Computed values

* Cl in place of one Si atom 4.5 Å below the Si-terminated hexagonal MoSi2(10-11) surface: RPBE on rescaled rev-vdW-DF2 geometries (remark: the same calculation in rev-vdW-DF2 missed its lab check on pure metals) substitution energy (Cl taken from gaseous HCl minus ½ H2, Si returned to solid Si) 4.80 eV
* Mg in place of one Si atom 1.9 Å below the Si-terminated PtSi(011) surface, axes b < a < c: r²SCAN+rVV10 on rescaled rev-vdW-DF2 geometries (remark: the same calculation in rev-vdW-DF2 missed its lab check on pure metals) substitution energy (Mg taken from solid Mg, Si returned to solid Si) 0.02 eV, segregation energy (from the like site 5.1 Å deep, negative if this site is favored) 0.56 eV
* S in place of one Ru atom 1.3 Å below the Al-terminated RuAl(100) surface: rev-vdW-DF2 (remark: this method missed its lab check on pure metals; metastable, as the impurity lies over 1 eV lower away from the site) substitution energy (S taken from gaseous H2S minus H2, Ru returned to solid Ru) 1.57 eV, segregation energy (from the like site 4.3 Å deep, negative if this site is favored) 0.27 eV
* Ni substituting for one Al atom at a depth of 4.7 Å in Al(111): rev-vdW-DF2 (remark: this method missed its lab check on pure metals) substitution energy (Ni taken from ferromagnetic solid Ni, Al returned to solid Al) -0.71 eV
* γ-TiAl(110) slab with one I-for-Al substitution 2.7 Å from its Al-terminated surface, indices of the four-atom cell: RPBE on rescaled rev-vdW-DF2 geometries (remark: the same calculation in rev-vdW-DF2 missed its lab check on pure metals) substitution energy (I taken from gaseous HI minus ½ H2, Al returned to solid Al) 2.98 eV, segregation energy (from the like site 5.5 Å deep, negative if this site is favored) 0.01 eV
* As_Mo defect 4.1 Å beneath the Si-terminated (110) surface of Mo3Si: r²SCAN+rVV10 on rescaled rev-vdW-DF2 geometries (remark: the same calculation in rev-vdW-DF2 missed its lab check on pure metals) substitution energy (As taken from gaseous AsH3 minus 3/2 H2, Mo returned to solid Mo) 1.32 eV
* substitutional Sn on one Si site 4.2 Å below the Si-terminated TaSi2(10-12) surface: rev-vdW-DF2 (remark: this method missed its lab check on pure metals) substitution energy (Sn taken from solid α-Sn, Si returned to solid Si) 1.65 eV
* Pd(100) with one top-layer Pd atom replaced by Ru: RPBE on rescaled rev-vdW-DF2 geometries (remark: the same calculation in rev-vdW-DF2 missed its lab check on pure metals; magnetic, but relaxed without spin) substitution energy (Ru taken from solid Ru, Pd returned to solid Pd) 1.09 eV, segregation energy (from the like site 3.9 Å deep, negative if this site is favored) 0.60 eV
* S substituting for one Cu atom at a depth of 4.1 Å in Cu(111): r²SCAN+rVV10 on rescaled rev-vdW-DF2 geometries (remark: the same calculation in rev-vdW-DF2 missed its lab check on pure metals) substitution energy (S taken from gaseous H2S minus H2, Cu returned to solid Cu) 0.72 eV
* bromine incorporated at one Si lattice site 4.4 Å beneath the Si-terminated (111) surface of TiSi2 (C54), axes a < b < c: RPBE on rescaled rev-vdW-DF2 geometries (remark: the same calculation in rev-vdW-DF2 missed its lab check on pure metals; the clean surface is partly reconstructed) substitution energy (Br taken from gaseous HBr minus ½ H2, Si returned to solid Si) 2.83 eV
* V on Ti's site in amorphous TiN, mean over sites: r2SCAN (remark: not checked against measurements; a learned potential made the glass) substitution energy (against bulk V and bulk Ti) 1.16 eV
* Sn substituting for one W atom at a depth of 4.4 Å in W(110): rev-vdW-DF2 (remark: this method missed its lab check on pure metals) substitution energy (Sn taken from solid α-Sn, W returned to solid W) 1.79 eV
* substitutional Si on one Al site 2.9 Å below the Al-terminated NiAl(100) surface: BEEF-vdW on rescaled rev-vdW-DF2 geometries (remark: the same calculation in rev-vdW-DF2 missed its lab check on pure metals; the clean slab may be magnetic) substitution energy (Si taken from solid Si, Al returned to solid Al) 0.54 eV
* Co substituting for one Ru atom at a depth of 4.2 Å in Ru(0001): RPBE on rescaled rev-vdW-DF2 geometries (remark: the same calculation in rev-vdW-DF2 missed its lab check on pure metals; a lower magnetic state may have been missed) substitution energy (Co taken from ferromagnetic solid Co, Ru returned to solid Ru) 0.35 eV
* stepped Mo(321) with one Mo atom at a depth of 4.0 Å replaced by Sb: rev-vdW-DF2 (remark: this method missed its lab check on pure metals) substitution energy (Sb taken from gaseous SbH3 minus 3/2 H2, Mo returned to solid Mo) -0.58 eV
* Br in place of one Si atom 4.4 Å below the Co/Si-terminated CoSi(100) surface: rev-vdW-DF2 (remark: this method missed its lab check on pure metals; the clean slab may be magnetic) substitution energy (Br taken from gaseous HBr minus ½ H2, Si returned to solid Si) 5.03 eV
* Ge substituting for one Rh atom at a depth of 1.8 Å in Rh(100): rev-vdW-DF2 (remark: this method missed its lab check on pure metals) substitution energy (Ge taken from solid Ge, Rh returned to solid Rh) -0.74 eV, segregation energy (from the like site 3.7 Å deep, negative if this site is favored) -0.18 eV
* Ti in place of one N atom 0.8 Å below the N-terminated ε-TaN(10-11) surface, Ti relaxes off the site: r²SCAN+rVV10 on rescaled rev-vdW-DF2 geometries (remark: the same calculation in rev-vdW-DF2 missed its lab check on pure metals) substitution energy (Ti taken from solid Ti, N returned to gaseous NH3 minus 3/2 H2) 2.08 eV
* one nitrogen atom incorporated on the aluminum sublattice of RhAl at 2.2 Å below the Al/Rh-terminated (110) face, N relaxes off the site: r²SCAN+rVV10 on rescaled rev-vdW-DF2 geometries (remark: the same calculation in rev-vdW-DF2 missed its lab check on pure metals) substitution energy (N taken from gaseous NH3 minus 3/2 H2, Al returned to solid Al) 5.44 eV, segregation energy (from the like site 4.3 Å deep, negative if this site is favored) -0.73 eV
* Ti_Ru defect 4.2 Å beneath the CsCl-type RuSi(110) surface with mixed Ru/Si termination: r²SCAN+rVV10 on rescaled rev-vdW-DF2 geometries (remark: the same calculation in rev-vdW-DF2 missed its lab check on pure metals) substitution energy (Ti taken from solid Ti, Ru returned to solid Ru) 1.24 eV
* Ti(0001) with one top-layer Ti atom replaced by Si: RPBE on rescaled rev-vdW-DF2 geometries (remark: the same calculation in rev-vdW-DF2 missed its lab check on pure metals; magnetic, but relaxed without spin) substitution energy (Si taken from solid Si, Ti returned to solid Ti) -1.97 eV, segregation energy (from the like site 4.5 Å deep, negative if this site is favored) -0.44 eV
* Pt in place of one Si atom 2.6 Å below the Si-terminated MnP-type RhSi(011) surface, axes b < a < c: RPBE on rescaled rev-vdW-DF2 geometries (remark: the same calculation in rev-vdW-DF2 missed its lab check on pure metals) substitution energy (Pt taken from solid Pt, Si returned to solid Si) 2.74 eV, segregation energy (from the like site 4.2 Å deep, negative if this site is favored) -0.16 eV
* NiSi(111) slab with one As atom substituted at the Si site 4.9 Å below its Ni/Si-terminated surface, axes b < a < c: r²SCAN+rVV10 on rescaled rev-vdW-DF2 geometries (remark: the same calculation in rev-vdW-DF2 missed its lab check on pure metals) substitution energy (As taken from gaseous AsH3 minus 3/2 H2, Si returned to solid Si) 0.04 eV
* Si-terminated tetragonal WSi2(112) surface with one Si atom at 2.5 Å depth replaced by O: RPBE on rescaled rev-vdW-DF2 geometries (remark: the same calculation in rev-vdW-DF2 missed its lab check on pure metals; metastable, as a structure with a displaced host atom lies over 1 eV lower) substitution energy (O taken from gaseous H2O minus H2, Si returned to solid Si) 3.53 eV, segregation energy (from the like site 4.4 Å deep, negative if this site is favored) -0.26 eV